Simulation summary

Na2SiO3 in Cmc2_1 was studied in GGA-PBEsol, where its ε(0) equals 5.5. CuIn4 in I4/mmm (+1% uniaxial strain along [001]) was studied in PET-MAD-S 1.6 (machine-learned potential) (remark: doubtful: it relaxed to a cell whose proportions differ from the given one's by over 8%), where its V/N equals 22.4 A^3/atom.